Computed values

According to HSE06 on r²SCAN geometries, an O atom (bonded to 2 Ga; to 3 Ga without the defect; 1.47 Å from the defect) at interstitial H (charge -1; as a hydroxyl; nearest metals Ga at 2.4 Å, Ga at 2.5 Å, Ga at 2.6 Å, Ga at 2.6 Å and Ga at 2.9 Å) in Ga2O3 (amorphous) (remark: such values missed their lab check; a learned potential made the glass; metals trap two of the electrons; includes a lasting rearrangement of the glass) has a quadrupole coupling C_Q of ¹⁷O of -6.14 MHz. At the rev-vdW-DF2 level, the reaction Co(EtCp)2* + O* → Co(EtCp)* + cyclo[C(CH2CH3)(O)CHCHCHCH]* on Co(0001) (remark: this method puts whole depositions too far uphill) shows a reaction energy (each species adsorbed separately) of -0.27 eV. According to B3LYP-D4/C-PCM, INT1 for F⁻-mediated Si–Ge bond cleavage in SiH2(GeH3)–GeH3 (SiGe cluster model) in water (2 further explicit waters, etchant at 1 mol/L, associative path; at this point: adduct) has a Si-Ge distance (bond to the leaving group) of 2.513 Å, a Si-F distance (new bond) of 1.927 Å and an angle between the new bond and the bond to the leaving group of 177 degrees. According to DD-PBE0 on HSE06 geometries, Sc substituting for Zr complexed with the O vacancy in baddeleyite (ZrO2) (charge +2, spin 1/2, on the O site with 3 Zr at a mean 2.09 Å, about C1 symmetry, nucleus: Zr with 7 O at 2.03 to 2.27 Å, 2.22 Å from the atom with the most spin) (remark: the sign means little, as η is near 1) has a quadrupole coupling eQVzz/h of ⁹¹Zr of 22.1 MHz. According to LAK with a full core hole on r²SCAN geometries, an O atom (neighbours Ga at 1.81 Å (which has 4 O), In at 2.10 Å (6 O), In at 2.27 Å (5 O); 3.37 Å from the defect) at an O vacancy (charge 0; the missing O was bonded to 4 In; nearest metals In at 1.8 Å, In at 1.9 Å, In at 1.9 Å, In at 3.6 Å and In at 3.7 Å) in a-InGaZnO (In:Ga:Zn = 5:1:3) (1 eV line broadening, absolute energy scale set by the measured peak of ZnO) (remark: such values missed their lab check; a learned potential made the glass) has an onset of the O K-edge absorption (where the cross-section reaches 0.25 Mb) of 531.66 eV, a centroid of the O K-edge absorption (over 528 to 548 eV) of 538.38 eV, a peak energy of the O K-edge absorption (1st of 2 peaks) of 533.6 eV and a peak energy of the O K-edge absorption (2nd of 2 peaks) of 537.9 eV. According to DFT (r2SCAN), an In atom (bonded to 6 O; 3.97 Å from the defect) at an O vacancy with one H 4.2 Å away (charge -1; as H on metal; the missing O was bonded to 1 In and 2 Ga; the metals nearest to the vacant site are Zn at 1.7 Å, In at 1.8 Å, In at 2.3 Å, In at 2.4 Å and Ga at 3.5 Å) in amorphous In-Ga-Zn oxide (In:Ga:Zn = 4:1:1) (remark: not checked against measurements; a learned potential made the glass; metals trap two of the electrons, and in HSE06 such forms are almost never as stable as charge +1; without the cell's charged background, about 0.2 eV higher per unit of positive charge; with the core hole its sign may differ) has an initial-state In 1s binding-energy shift (relative to its element's mean in the defect-free film) of 0.14 eV and an initial-state In 1s binding-energy shift (relative to the same atom without the defect) of 0.21 eV. According to DFT (r2SCAN), Al substituting for Si complexed with Cl substituting for C in 4H-SiC (P63mc) (most favourable atomic arrangement for each defect charge) (remark: not checked against measurements) has a relaxation volume (charge +2, Fermi level at the valence band top) of 12.8 Å³, a relaxation volume (charge +2, Fermi level at the conduction band bottom) of 13.5 Å³, a slope of the formation energy with tensile biaxial strain in the (001) plane (charge +2, Fermi level at the valence band top) of -460 meV/% and a slope of the formation energy with tensile strain under uniaxial stress along [100] (charge +2, Fermi level at the valence band top) of -184 meV/%. At the rev-vdW-DF2 level, the band of the antisymmetric Hf-O stretch of OH bonded to two Hf (mixed with the symmetric Hf-O stretch of OH bonded to two Hf; 2 modes per cell) at the reacting site before the step O-H* + HfCl4 → O-HfCl3* + HCl on OH-terminated monoclinic HfO2(001) (7.6 bridging OH nm⁻²) (cell area 1.1 nm²) (remark: such values missed their lab check in r2SCAN+rVV10; less sure, as it couples to atoms that were held) shows a harmonic wavenumber (intensity-weighted mean) of 509 cm-1. According to HSE06 on r²SCAN geometries, a Zn atom (neighbours O at 1.93, 1.94 and 1.95 Å; H at 1.65 Å; nearest metal In at 2.91 Å; 1.65 Å from the defect) at an O vacancy holding two H (charge +2; as one H on metal and a hydroxyl; the missing O was bonded to 2 In and 1 Zn; nearest metals Zn at 1.9 Å, In at 2.0 Å, In at 2.0 Å, In at 3.2 Å and Zn at 3.9 Å) in amorphous indium-zinc oxide (1:2 In:Zn) (remark: such values missed their lab check; a learned potential made the glass) has a quadrupole coupling C_Q of ⁶⁷Zn of 10.3 MHz and a field-gradient asymmetry η of 0.45. At the r²SCAN + T-matrix and Boltzmann transport level, W on Al's site in wurtzite AlN (P63mc) (charge +2, 1 unpaired electron, no free-carrier scattering, 1e20 defects/cm³) (remark: this method missed its lab check on dopants that give free carriers; the defect's scattering is probably a little low; leaves out scattering by the defect's spin or reorientation; the force constants are rough) shows a mean phonon-defect scattering rate from the force-constant change alone (2 THz) of 1.5 ns⁻¹, a mean phonon-defect scattering rate from the force-constant change alone (3 THz) of 13 ns⁻¹, a mean phonon-defect scattering rate from the force-constant change alone (4 THz) of 130 ns⁻¹, a mean phonon-defect scattering rate from the force-constant change alone (6 THz) of 110 ns⁻¹, a mean phonon-defect scattering rate from the force-constant change alone (8 THz) of 93 ns⁻¹ and a mean phonon-defect scattering rate from the force-constant change alone (12 THz) of 97 ns⁻¹. At the optB88-vdW//rev-vdW-DF2 level, Ir(CH2CHCH2)3* → Ir(CH2CHCH2)2* + CH2CHCH2* on NH/Ir(111) (NH precoverage = 3.7 nm⁻²) (surface cell area 1.61 nm²) (remark: the same calculation in rev-vdW-DF2 missed its lab check on clean surfaces' barriers; counts from the reactant's rearranged layer; the top may be too high, as its layer is in a higher form than the reactant's; the search may have missed a lower arrangement of the layer; DFT didn't follow the whole path; the saddle is mainly another motion than the bond's breaking; it binds differently on the clean surface; the clean surface's value is doubtful) shows an energy of the transition state less that on the clean surface, both relative to the gas of 1.18 eV. At the B3LYP-D4/C-PCM level, the first transition state of In-N bond breaking in the wet etching of InN by aqueous HF2⁻ (cluster model InCl2(H2O)-NHIn(OH)2(H2O)) (3 further explicit waters, etchant at 1 mol/L, a path on which the metal first binds the new group; at this point: In-F forms) shows a In-N distance (bond to the leaving group) of 2.148 Å, a magnitude of the imaginary frequency of 58 cm-1, a In-F distance (forming bond) of 3.083 Å and an angle between the forming bond and the bond to the leaving group of 77 degrees. At the RPBE//rev-vdW-DF2 level, the elementary reaction MoBr4* → MoBr3* + Br* on Si-terminated MoSi2(112) (tetragonal phase) at a preadsorbed Si coverage of 16.9 nm⁻² (surface cell area 1.24 nm²) (remark: the layer has a lower arrangement that the search missed; the saddle has no imaginary mode on a rigid slab; the surface itself rearranges; counts from the reactant's rearranged layer) shows an energy of the transition state relative to the gas-phase reactant of -1.10 eV. According to HSE06 on r²SCAN+rVV10 geometries, HfS2 (P-3m1) with Br on 5.56% of the S sites (1.7×10²¹ cm⁻³) (bulk layered crystal, periodic array of neutral dopants, at the undoped r2SCAN+rVV10 lattice, no spin-orbit coupling) (remark: not checked against measurements) has a number of free electrons per dopant of 1 and a theoretical band gap of the undoped host of 1.851 eV. At the PBEsol (partly with r²SCAN force constants) + T-matrix and Boltzmann transport level, B on O's site in wurtzite ZnO (P63mc) (charge +3, B relaxed off the site, like an interstitial beside a vacancy, no free-carrier scattering, 1e20 defects/cm³, averaged over directions) (remark: the same calculation in r2SCAN missed its lab check on dopants that give free carriers; from a small supercell, whose images affect the defect strongly; the force constants are rough) shows a lattice thermal conductivity at 300 K (with only the defect's mass change) of 46.3 W/(m K). At the LAK on r²SCAN geometries level, an O vacancy holding one H (charge 0; as H on metal; the missing O was bonded to 2 In, 1 Ga and 1 Zn; nearest metals In at 2.1 Å, Zn at 2.2 Å, In at 2.3 Å, Ga at 3.2 Å and Ga at 3.4 Å) in amorphous InGaZnO4 (cooled at 270 K/ps) (remark: not checked against measurements; a learned potential made the glass; it may ionize in a larger cell; this form is never the stable one in HSE06) shows a standard deviation of the whole ESR pattern from In, Ga and H hyperfine splittings of 724.0 mT, a standard deviation of the whole ESR pattern from In, Ga and H hyperfine splittings (without the nucleus that adds most) of 21.4 mT and a participation ratio of the spin (as a share of a cell of about 170 atoms) of 0.027. According to B2GP-PLYP-D3(BJ)//ωB97X-D3(BJ), the gas-phase dissociative ionization e⁻ + As(NEtMe)2(OH) → As(NEtMe)2⁺ + OH + 2 e⁻ (remark: not checked against measurements) has a thermochemical threshold energy at 0 K of 9.21 eV. According to optB88-vdW//rev-vdW-DF2, the surface reaction Si3H8_ad → SiH3SiHSiH3_ad + H_ad on Si-terminated TaSi2(10-12) in the presence of 7.9 coadsorbed Br per nm² (surface cell area 1.53 nm²) (remark: the same calculation in rev-vdW-DF2 missed its lab check on clean surfaces' barriers; the layer has a lower arrangement that the search missed; the surface itself rearranges; the layer rearranges into a higher form than its reference, and a lower one may exist; may include a further rebuilding of the surface; only an estimate, as no saddle converged) has an energy of the transition state relative to the gas-phase reactant of 1.37 eV. At the DD-PBE0 on HSE06 geometries level, Pt on C's site in C (Fd-3m) (charge -1, spin 3/2, about Td symmetry, nucleus: C with 4 C at 1.49 to 1.56 Å, 2.59 Å from the atom with the most spin, mean of 12 alike) shows an isotropic ¹³C hyperfine coupling a of -1.28 MHz, an axial ¹³C hyperfine coupling b (A∥ = a + 2b) of 0.48 MHz and a net spin on the atom (in its Voronoi cell) of 0.017 electrons. At the rev-vdW-DF2 level, SiH3N(CH3)2* dissociating to N(CH3)2* + SiH3* on Ni/Si-terminated NiSi(111) carrying 0.6 preadsorbed iPr-dad per square nanometre (1.54 nm² cell, iPr-dad: 1,4-diisopropyl-1,4-diazabutadiene) (remark: this method missed its lab check on clean surfaces' barriers) shows an energy of the transition state relative to the gas-phase reactant of -1.26 eV. At the G0W0@ωB97X-D3(BJ)//ωB97X-D3(BJ) level, gaseous Cd(OH)2 (name: dihydroxocadmium) (remark: not checked against measurements) shows a binding energy of occupied level 8 (counted from the highest, with levels of like energy grouped) of 29.6 eV. According to DFT (r2SCAN), an O atom (bonded to 3 In; 2.93 Å from the defect) at an O vacancy (charge 0; the missing O was bonded to 2 In and 1 Zn; nearest metals In at 1.5 Å, In at 1.9 Å, Zn at 2.1 Å, Zn at 3.6 Å and In at 3.6 Å) in amorphous indium-zinc oxide (2:1 In:Zn) (remark: such values missed their lab check; a learned potential made the glass; includes a lasting rearrangement of the glass) has a quadrupole coupling C_Q of ¹⁷O of 4.42 MHz and a field-gradient asymmetry η of 0.22. At the LAK on r²SCAN geometries level, Te-doped GaAlAs2 (P-4m2, 3.12% of As sites substituted, 6.8×10²⁰ cm⁻³) (periodically doped ordered alloy, neutral impurities, r2SCAN cell parameters from before doping, excluding SOC) (remark: not checked against measurements) shows a Fermi level above the conduction band edge (undoped host with as many electrons in rigid bands) of 0.391 eV and a density of states at the Fermi level (undoped host with as many electrons in rigid bands) of 5.3e+21 per eV per cm³. At the r²SCAN on r²SCAN+rVV10 geometries level, a C atom (bonded to 3 H and C; C-C 1.51 Å; one of 6 alike) of intact adsorbed Ti(OiPr)4 on adsorbate-free Cu(111) (surface concentration Γ = 0.67 nm⁻²) shows a Bader charge of C (ground state) of 0.00 e and a range of the initial-state C 1s shifts over the like atoms (highest less lowest) of 0.11 eV. At the transition-state theory on r²SCAN+rVV10 with PBEsol's prefactor level, a single Al adatom at a B-type step on Al(111) with Ti in every other edge site (remark: this method missed its lab check on barriers; the slab's magnetism may be an artefact; the added element's arrangement is assumed) shows a rate per path of descending the step by a hop (25 °C) of 1.1e+06 s⁻¹, a rate per path of descending the step by a hop (100 °C) of 2.2e+07 s⁻¹, a rate per path of descending the step by a hop (250 °C) of 6.4e+08 s⁻¹ and a rate per path of descending the step by a hop (400 °C) of 4.1e+09 s⁻¹. According to transition-state theory with Eckart tunneling on PW6B95-D3(BJ)//ωB97X-D3(BJ), the gas-phase protolysis Sc(MeCp)3 + CH3OH → Sc(CH3O)(MeCp)2 + MeCpH (MeCpH: 1-methylcyclopentadiene) (remark: the same calculation in ωB97M-V missed its lab check on rates; overstated, as the saddle lies below the reactants) has a log10 of the rate constant in cm³ molecule⁻¹ s⁻¹ (100 °C, high-pressure limit) of -13.0, a log10 of the rate constant in cm³ molecule⁻¹ s⁻¹ (200 °C, high-pressure limit) of -13.3, a log10 of the rate constant in cm³ molecule⁻¹ s⁻¹ (300 °C, high-pressure limit) of -13.5 and a log10 of the rate constant in cm³ molecule⁻¹ s⁻¹ (400 °C, high-pressure limit) of -13.6. At the DFT (r2SCAN) level, an O atom (bonded to 4 In at 2.09 to 2.34 Å) in amorphous indium-zinc oxide (5:1 In:Zn) (quenched structure 3, no defects) (remark: such values missed their lab check; a learned potential made the glass) shows a quadrupole coupling C_Q of ¹⁷O of 2.59 MHz and a field-gradient asymmetry η of 0.54. At the PBEsol with a finer k-mesh on r²SCAN+rVV10 geometries level, a wurtzite AlN(0001) film sandwiched between two W(110) electrodes under short-circuit boundary conditions (8 cation planes thick, bcc W strained to fit the film, abrupt single-domain model, polarized from bottom to top, with one N vacancy in the layer of cation plane 4 from the bottom, one per 42 Å², neutral cell) (remark: not checked against measurements) shows a vacancy formation energy (relative to N2 at 0 K, uncorrected) of 5.40 eV. At the r²SCAN+rVV10//rev-vdW-DF2 level, the surface reaction SiHF2(a) → SiHF(a) + F(a) on the Si termination of HfSi(210) (unit cell axes b < c < a) (remark: the same calculation in rev-vdW-DF2 missed its lab check) shows an activation barrier from the adsorbed reactant of 0.35 eV. At the LC-ωPBE-D3(BJ)/SMD//B3LYP-D4 level, the oxidation of Si(SiH3)2F-SiH3 (a cluster analogue of silicon) at its Si-Si linkage by H2O2 plus HCl in aqueous media (3 additional explicit water molecules, 1 M preassociated etchant, single-step oxidation) (remark: this method missed its lab check) shows a Gibbs energy barrier at 25 °C (largest rise from the reactants or any minimum reached first) of 121.6 kJ/mol and a log10 of the Eyring rate per bond in s⁻¹ (25 °C, 1 mol/L of preassociated etchant) of -8.5. At the r²SCAN ΔSCF on r²SCAN+rVV10 geometries level, an O atom (bonded to O, and to 2 Ga of the surface) of intact adsorbed O3 on clean GaAs(110) surface (surface concentration Γ = 0.74 nm⁻²) (remark: not checked against measurements; at best metastable, as a reacted form is lower; a bond of the surface opens) shows an initial-state part of the O 1s shift (relative to O bonded to O in gaseous O3) of -0.95 eV. At the rev-vdW-DF2//r²SCAN+rVV10 level, the removal of one surface atom as Pd(g) on clean Pd(111) surface after uptake of 5.1 O atoms/nm² (0.79 nm² surface cell) (remark: not checked against measurements; a rebuilt layer, which a real surface needn't reach; an upper bound; its electronic state is in doubt; r2SCAN+rVV10's magnetism here may be an artefact) shows a removal energy (at the easiest site found, with any ligands taken from the surface) of 4.78 eV.